formula & case & theory & remark & Ga 1s BE shift (initial state only) vs. mean Ga BE of the defect-free film [eV] & ΔE_B(Ga 1s, initial state) with respect to the same site in the defect-free cell [eV] \\
\hline
indium gallium oxide (amorphous, 1 In per 5 Ga) & Ga atom (bonded to 5 O; 3.76 Å from the defect) at interstitial H (charge -1; as H on metal; nearest metals Ga at 1.7 Å, Ga at 1.8 Å, Ga at 2.7 Å, Ga at 3.2 Å and Ga at 3.2 Å) & r2SCAN meta-GGA & not checked against measurements; a learned potential made the glass; usually not the lowest form at this charge; without the cell's charged background, about 0.2 eV higher per unit of positive charge; with the core hole its sign may differ & -0.14 & -0.09 \\
gallium zinc oxide (amorphous, 5 Ga per 1 Zn) & Ga atom (bonded to 4 O; 3.44 Å from the defect) at interstitial H (charge -1; as a hydroxyl; nearest metals Ga at 2.4 Å, Ga at 2.5 Å, Ga at 2.6 Å, Ga at 3.1 Å and Ga at 3.2 Å) & r2SCAN meta-GGA & not checked against measurements; a learned potential made the glass; metals trap two of the electrons; includes a lasting rearrangement of the glass; without the cell's charged background, about 0.2 eV higher per unit of positive charge; with the core hole its sign may differ & 0.18 & -0.07 \\
amorphous In-Ga-Zn oxide (In:Ga:Zn = 1:4:1) & Ga atom (bonded to 4 O; 3.60 Å from the defect) at an O vacancy holding one H (charge -1; as H on metal; the missing O was bonded to 2 Ga and 1 Zn; nearest metals Ga at 1.3 Å, Ga at 1.7 Å, Zn at 2.1 Å, Ga at 3.0 Å and Ga at 3.5 Å) & r2SCAN meta-GGA & not checked against measurements; a learned potential made the glass; metals trap two of the electrons, and in HSE06 such forms are almost never as stable as charge +1; without the cell's charged background, about 0.2 eV higher per unit of positive charge; with the core hole its sign may differ & 0.11 & -0.06 \\
amorphous In-Ga-Zn oxide (In:Ga:Zn = 2:3:1) & Ga atom (bonded to 5 O; 3.45 Å from the defect) at an O vacancy holding one H (charge +1; as H on metal; the missing O was bonded to 2 In, 1 Ga and 1 Zn; nearest metals Ga at 2.1 Å, In at 2.2 Å, Zn at 2.3 Å, In at 2.9 Å and Ga at 3.5 Å) & r2SCAN meta-GGA & not checked against measurements; a learned potential made the glass; without the cell's charged background, about 0.2 eV higher per unit of positive charge; with the core hole its sign may differ & -0.48 & 0.14 \\
amorphous oxide with a metal composition of In:Ga:Zn = 1:3:2 & Ga atom (bonded to 6 O; to 5 O without the defect; 2.40 Å from the defect) at interstitial H (charge -1; as a hydroxyl; nearest metals Ga at 2.4 Å, Zn at 2.5 Å, In at 2.6 Å, Zn at 2.8 Å and Zn at 2.8 Å) & r2SCAN meta-GGA & not checked against measurements; a learned potential made the glass; metals trap two of the electrons, and in HSE06 such forms are almost never as stable as charge +1; without the cell's charged background, about 0.2 eV higher per unit of positive charge; with the core hole its sign may differ & -0.20 & -0.21 \\